First-principles data

Within r2SCAN+rVV10, a C atom (bonded to H, O and 2 C) of intact adsorbed AlMe2(OiPr) on dried amorphous SiO2, with strained, exposed Si and 1.4 free OH per nm² (coverage 0.69 per nm²) (remark: one small patch, and a learned potential made the glass; the surface is metastable, as it has a lower form; at best metastable, as a reacted form is lower) is found to have a bond length C-H of 1.09 Å, a bond length C-O of 1.50 Å, a bond length C-C of 1.51 Å and a height above the adsorbate-free surface's top heavy atom of 1.5 Å. Within r2SCAN+rVV10, a C atom (in C11H13Hf; bonded to H, 2 C and Hf, and to Ru of the surface; one of 2 alike) of reacted HfCp2Me2 (split into C11H13Hf (on Ru) and CH3 (on Ru)) on adsorbate-free Ru(0001) (coverage 0.99 per nm²) (remark: other products may be lower) is found to have a bond length C-H of 1.13 Å, a shortest bond length C-C of 1.42 Å, a longest bond length C-C of 1.43 Å, a bond length C-Hf of 2.51 Å, a bond length C-Ru (to the surface) of 2.45 Å and a height above the adsorbate-free surface's top heavy atom of 2.5 Å. A C atom (bonded to 2 H, C and Zn; one of 2 alike) of intact adsorbed ZnEt2 on hydroxylated α-Al₂O₃(0001) surface with 15.3 bridging OH groups per nm² (coverage 0.73 per nm²) was studied in r2SCAN+rVV10, where its bond length C-H equals 1.10 Å, its bond length C-C equals 1.54 Å, its bond length C-Zn equals 1.98 Å and its height above the adsorbate-free surface's top heavy atom equals 3.0 Å. A defect pair of a C substitutional on O and an interstitial H atom in monoclinic HfO₂ (charge -1, at a 4-fold site of O, C1 symmetry) was studied in r2SCAN, where its bond length C-H (at the defect) equals 1.107 Å and its net spin moment equals 0 μB.